## amorphous ternary oxide containing indium and gallium in a mole ratio of 1 to 5, In atom (bonded to 5 O; 3.88 Å from the defect) at interstitial H (charge -1; as H on metal; nearest metals Ga at 1.5 Å, Ga at 2.6 Å, Ga at 2.7 Å, In at 2.8 Å and Ga at 3.1 Å)
HSE06 on r²SCAN geometries results
remark: such values missed their lab check, which had only other elements; a learned potential made the glass; usually not the lowest form at this charge; includes a lasting rearrangement of the glass
C_Q(¹¹⁵In): 138 MHz

## am-In2O3, In atom (bonded to 5 O and 1 H; to 5 O without the defect; 1.98 Å from the defect) at interstitial H (charge -1; as H on metal; nearest metals In at 1.9 Å, In at 2.0 Å, In at 2.8 Å, In at 3.3 Å and In at 3.6 Å)
LAK on r²SCAN geometries results
remark: such values missed their lab check, which had only other elements; a learned potential made the glass; usually not the lowest form at this charge
C_Q(¹¹⁵In): -134 MHz

## amorphous multicomponent oxide with In, Ga and Zn cations in a mole ratio of 3:2:1, In atom (bonded to 6 O; 3.85 Å from the defect) at an O vacancy (charge 0; the missing O was bonded to 1 Ga and 3 Zn; nearest metals Zn at 1.6 Å, Ga at 1.7 Å, Zn at 2.3 Å, Zn at 2.5 Å and In at 3.2 Å)
r²SCAN results
remark: such values missed their lab check, which had only other elements; a learned potential made the glass
C_Q(¹¹⁵In): 180 MHz
asymmetry ηQ of the quadrupole coupling tensor: 0.61

## amorphous ternary oxide containing indium and zinc in a mole ratio of 2 to 1, In atom (bonded to 4 O; to 5 O without the defect; 3.18 Å from the defect) at interstitial H (charge -1; as a hydroxyl; nearest metals Zn at 2.4 Å, In at 2.5 Å, Zn at 2.6 Å, In at 2.8 Å and In at 3.1 Å)
LAK on r²SCAN geometries results
remark: such values missed their lab check, which had only other elements; a learned potential made the glass; metals trap two of the electrons, and in HSE06 such forms are almost never as stable as charge +1; includes a lasting rearrangement of the glass
C_Q(¹¹⁵In): -191 MHz

## amorphous ternary oxide containing indium and zinc in a mole ratio of 1 to 3, In atom (bonded to 5 O; to 6 O without the defect; 3.79 Å from the defect) at interstitial H (charge +1; as a hydroxyl; nearest metals Zn at 2.3 Å, Zn at 2.5 Å, In at 2.6 Å, In at 2.9 Å and Zn at 2.9 Å)
HSE06 on r²SCAN geometries results
remark: such values missed their lab check, which had only other elements; a learned potential made the glass; includes a lasting rearrangement of the glass
C_Q(¹¹⁵In): 293 MHz

## amorphous ternary oxide containing indium and gallium in a mole ratio of 3 to 1, In atom (bonded to 5 O; 3.54 Å from the defect) at interstitial H (charge -1; as H on metal; nearest metals In at 1.7 Å, In at 2.0 Å, In at 3.0 Å, In at 3.3 Å and In at 3.4 Å)
HSE06 on r²SCAN geometries results
remark: such values missed their lab check, which had only other elements; a learned potential made the glass; usually not the lowest form at this charge
C_Q(¹¹⁵In): -98 MHz

## amorphous ternary oxide containing indium and zinc in a mole ratio of 5 to 1, In atom (bonded to 6 O at 2.17 to 2.28 Å), defect-free, quenched sample 6
LAK on r²SCAN geometries results
remark: such values missed their lab check, which had only other elements; a learned potential made the glass
C_Q(¹¹⁵In): 129 MHz

## amorphous multicomponent oxide with In, Ga and Zn cations in a mole ratio of 5:1:6, In atom (bonded to 5 O; 3.90 Å from the defect) at an O vacancy holding two H (charge 0; as one H on metal and a hydroxyl; the missing O was bonded to 2 In and 1 Ga; nearest metals Ga at 1.9 Å, In at 2.3 Å, In at 2.5 Å, Zn at 3.2 Å and Zn at 3.8 Å)
LAK on r²SCAN geometries results
remark: such values missed their lab check, which had only other elements; a learned potential made the glass; it may ionize in a larger cell; the sign means little, as η is near 1
C_Q(¹¹⁵In): -398 MHz

## amorphous In-Ga-Zn oxide (In:Ga:Zn = 3:1:1), In atom (bonded to 6 O at 2.03 to 2.33 Å), defect-free, quenched sample 8
r²SCAN with semicore states results
remark: such values missed their lab check, which had only other elements; a learned potential made the glass
C_Q(¹¹⁵In): 166 MHz

## amorphous In-Ga-Zn oxide (In:Ga:Zn = 4:1:1), In atom (with a share of the trapped electrons; neighbours O at 2.19, 2.22, 2.38 and 2.50 Å; nearest metal Ga at 2.70 Å; 1.72 Å from the defect) at an O vacancy holding one H (charge -1; as H on metal; the missing O was bonded to 2 In, 1 Ga and 1 Zn; nearest metals In at 1.7 Å, Ga at 1.8 Å, Zn at 2.3 Å, In at 2.5 Å and Zn at 3.8 Å)
HSE06 on r²SCAN geometries results
remark: such values missed their lab check, which had only other elements; a learned potential made the glass; metals trap two of the electrons, and in HSE06 such forms are almost never as stable as charge +1
C_Q(¹¹⁵In): -243 MHz
asymmetry ηQ of the quadrupole coupling tensor: 0.49

## amorphous In-Ga-Zn oxide (In:Ga:Zn = 2:1:3), In atom (bonded to 5 O; to 6 O without the defect; 2.30 Å from the defect) at an O vacancy (charge 0; the missing O was bonded to 2 In and 2 Zn; nearest metals In at 1.6 Å, Zn at 1.8 Å, In at 2.3 Å, Zn at 2.5 Å and Zn at 3.4 Å)
HSE06 on r²SCAN geometries results
remark: such values missed their lab check, which had only other elements; a learned potential made the glass; the sign means little, as η is near 1
C_Q(¹¹⁵In): 183 MHz

## amorphous ternary oxide containing indium and gallium in a mole ratio of 1 to 2, In atom (bonded to 5 O; 3.53 Å from the defect) at interstitial H (charge -1; as H on metal; nearest metals In at 1.9 Å, In at 2.0 Å, Ga at 3.2 Å, Ga at 3.2 Å and In at 3.5 Å)
LAK on r²SCAN geometries results
remark: such values missed their lab check, which had only other elements; a learned potential made the glass; usually not the lowest form at this charge; includes a lasting rearrangement of the glass; the sign means little, as η is near 1
C_Q(¹¹⁵In): -281 MHz